Computed values

| Compound | Space group | System | Theory | Remark | γ_surf [J/m^2] | lab value |
|---|---|---|---|---|---|---|
| BaNOY(010) | Pca2_1 | 8.4 Å film | r²SCAN | - | 0.40 | - |
| IrPdSnZn(100) | I-4m2 | 10.3 Å film | SevenNet-0 (machine-learned potential) | - | 0.87 | - |
| Ag2Se3Sn(010) | Imm2 | 18.9 Å film | PET-OMat-S (machine-learned potential) | - | 0.15 | - |
| fcc Ni(311) | - | 11.5 Å film | r²SCAN | doubtful: it includes the strain energy of another functional's geometry | 2.56 | Ni (Fm-3m): mean surface energy = 1.94 J/m² (at melting point, in vacuum, zero creep) |
| Hf2N4Zr3(10-11) | P-3m1 | 5.4 Å film | MACE-MPA-0 (machine-learned potential) | - | 2.09 | - |
| BaCl4Sr(11-20) | R-3m | 5.0 Å film | PBEsol | - | 0.23 | - |
| AsHfP(100) | P4/nmm | 10.7 Å film | HSE06 | doubtful: it includes the strain energy of another functional's geometry | 1.48 | - |
| CdGeSe4Tl2(001) | I-42m | 6.7 Å film | r²SCAN | - | 0.72 | - |
| La3N6V2(101) | I4/mmm | 11.4 Å film | r2SCAN+SOC | doubtful: it includes the strain energy of another functional's geometry | 1.29 | - |
| VAlF5 | Immm | (001) surface, 11.3 Å film | HSEsol | doubtful: it includes the strain energy of another functional's geometry | 1.01 | - |
| CaCl3Rb(11-20) | R3c | 7.5 Å film | PBEsol+D3 | doubtful: it includes the strain energy of another functional's geometry | 0.44 | - |
| TiPt3 | I4/mmm | (100) surface, 5.8 Å film | HISS | doubtful: it includes the strain energy of another functional's geometry | 2.66 | - |